First-principles data

## monoclinic SrCu2In5 (C2/m, No. 12), (0 0 1)-oriented surface, film 8.1 angstroms in thickness
HSE06 results
density of states N(E) averaged over approximately E_F ± 0.2 eV: 0.389 states/eV per atom

## trigonal Hg2ZnSe3 (P3m1, No. 156), iodine substitutional on selenium (next to 4 Hg), 1 of 12 replaced
SG4 results
calculated energy of the lowest unoccupied state relative to the highest occupied state: 0.000 eV

## tetragonal Ni8In2P (P4/mmm, No. 123), arsenic substitutional on phosphorus, 1 of 4 replaced
r2SCAN results
density of states N(E) averaged over approximately E_F ± 0.4 eV: 0.800 states/eV per atom

## rhombohedral TaWS4 (R3m, No. 160), phosphorus substitutional on sulfur (site 4 of 4), 1 of 16 replaced
mBEEF results
remark: doubtful: it includes the strain energy of another functional's geometry
substitution energy: 2.2 eV